Fe (Fm-3m, No. 225), +1% strain applied along the [111] axis by WC (remark: doubtful: differences from other cells or methods may come from unequal k-meshes, smearings or other settings) → largest spin moment on one atom 0.400 μB [expt.: unstrained Fe (γ, Fm-3m): ordered moment 0.7 μB (for Fe, neutron diffraction)]
Nb3MoN4 (P-6m2), +1.5% biaxial strain in the (0001) plane by DFT (PBEsol) → volume 10 Å³ per atom
Al2Co3 (R-3m, No. 166) by PET-OMat-S (machine-learned potential) → elastic constant C44 73.22 GPa, Poisson's ratio (Hill average) 0.287, longitudinal speed of sound in a polycrystal 6.325 km/s, transverse speed of sound in a polycrystal 3.455 km/s, elastic Debye temperature 504.0 K
BaAgAlF6 (P312), at 1.5 GPa by HSE06 hybrid DFT → lattice constant a 5.725 Å, lattice constant c 5.085 Å, density 4.443 g/cm³, mean distance to the nearest neighbour 1.970 Å
Sc2Fe2CSn2 (C2/m, No. 12), moments aligned ferromagnetically by r2SCAN meta-GGA → net moment 0.8 μB per atom
Ga4B2N4AsP (Cm) by optB88-vdW → calculated band gap 1.0 eV
Ti3MoSi4C8 (R3m), at 3 GPa by DFT-LDA → density of states within about 0.4 eV of the Fermi level 0.237 states/eV per atom
Sc2Rh4PbAl (P4/mmm, No. 123) by MACE-MPA-0 (machine-learned potential) → lowest optical phonon at the zone centre (negative if imaginary) 100.8 cm⁻¹